We ran r2SCAN on hexagonal Mn₂AsTe (P-6m2) and found that its Fermi-level DOS projected onto Mn 3d orbitals (per eV per Mn atom) is 0.29, its Fermi-level DOS projected onto As 4s orbitals (per eV per As atom) is 0.010, its Fermi-level DOS projected onto As 4p orbitals (per eV per As atom) is 0.52, its Fermi-level DOS projected onto Te 5s orbitals (per eV per Te atom) is 0.009 and its Fermi-level DOS projected onto Te 5p orbitals (per eV per Te atom) is 0.37.

When orthorhombic BiZnMg₁₄ (Amm2) is calculated with r2SCAN, the Fermi-level DOS projected onto Zn 3d orbitals (per eV per Zn atom) is 0.005, the Fermi-level DOS projected onto Bi 6s orbitals (per eV per Bi atom) is 0.014 and the Fermi-level DOS projected onto Bi 6p orbitals (per eV per Bi atom) is 0.40.